[HSE06+D3(BJ)] ordered In0.75Ga0.25Te0.5Se0.5 (space group R3m), Se(Te) (q = 0) (site 1 of 2), 32-atom cell, from the pure elements (remark: doubtful: it includes the strain energy of another functional's geometry): formation energy = -0.47 eV
[TASK] tin selenide SnSe5 (space group C2/m), two-dimensional structure, 2 layers: ionization energy = 5.91 eV
[r2SCAN+rVV10] La3Co2Ni4 intermetallic (space group C2/m): computed band gap = 0.00 eV
[r²SCAN] Co7Ga3 intermetallic (space group C2/m), (110) surface plane, 7.6 Å film: density of states within about 0.2 eV of the Fermi level = 0.555 states/eV per atom, spin polarisation near the Fermi level = -50.93 %, largest spin moment on one atom = 2.177 μB
[HSE] strontium hafnium niobium oxide Sr3HfNb2O9 (space group P4/mmm): density of states within about 0.4 eV of the Fermi level = 0.146 states/eV per atom
[HSE] Ti6Co7Al16 intermetallic (space group Fm-3m), W(Ti), 1 in 6: substitution energy = 0.33 eV
[r²SCAN] ordered In0.25Al0.75As0.75P0.25 (space group Pm): mean distance from As to its 4 nearest neighbours = 2.498 Å, mean distance from P to its 4 nearest neighbours = 2.434 Å
[HSE] indium gallium telluride InGaTe3 (space group P2_1/c), (010) surface plane, 8.1 Å film: ionization energy = 5.84 eV
[GGA-PBEsol] ordered AgGa2AsSe1.5S0.5 (space group C2): volume = 23.2 Å³/atom
[HISS] rubidium potassium rhodium fluoride Rb2KRhF6 (space group Fm-3m), (110) surface plane, 6.3 Å film: electron affinity = 1.27 eV
[HSE] gadolinium copper oxide GdCuO2 (space group P6_3/mmc), Ce(Gd), 1 in 8: largest spin moment on one atom = 6.838 μB
[GGA-PBEsol] tantalum carbide (space group P-62m): density of states within about 0.4 eV of the Fermi level = 0.560 states/eV per atom
[HISS] CsRbCd2P2 (space group P-3m1), (11-20) surface, 4.4 Å film: computed band gap = 1.71 eV
[GAM] Pd8ON15 (space group R-3), close pair (remark: doubtful: it includes the strain energy of another functional's geometry): interaction energy of the pair (negative for attraction) = -0.785 eV
[r²SCAN] Hf3RhCu2 (space group P4/mmm): formation energy = -0.36 eV/atom
[r2SCAN+rVV10] HfSnGe2O8 (space group Cmmm), (100) surface plane, 9.7 Å film: ionization energy = 8.07 eV
[r²SCAN] CuTa2O6 (space group Immm), Sn substituting for Ta, 1 in 8: net spin moment of the cell = 3 μB, largest spin moment on one atom = 0.669 μB
[HSE] HfPdSn intermetallic (space group P6_3mc), Mo(Hf), 1 in 12: density of states within about 0.4 eV of the Fermi level = 0.231 states/eV per atom
[SevenNet-0 (machine-learned potential)] La2BiSbTe2 (space group P-4m2), W substituting for Bi, 1 in 4: substitution energy = 3.25 eV
[GGA-PBEsol] ordered Sc0.5In0.5N (space group P3m1): lattice constant a = 3.535 Å, lattice constant c = 5.463 Å, density = 5.274 g/cm³, mean distance to the nearest neighbour = 2.110 Å, mean distance from Sc to its 4 nearest neighbours = 2.103 Å
[r²SCAN] NaGeBiTe3 (space group P3m1), (11-20) surface, 6.5 Å film: ionization energy = 4.83 eV
[vdW-DF2] Ag2W2O7 (space group P-1): computed widest gap near the Fermi level = 1.525 eV, computed gap between filled and empty levels = 1.525 eV
[GGA-PBEsol] FeCo2Al3 intermetallic (space group P4/mmm), (101) surface plane, 8.0 Å film: net magnetic moment = 0.34 μB/atom
[GGA-PBEsol] potassium lanthanum manganese oxide KLa2MnO5 (space group Immm): net magnetic moment = 0.44 μB/atom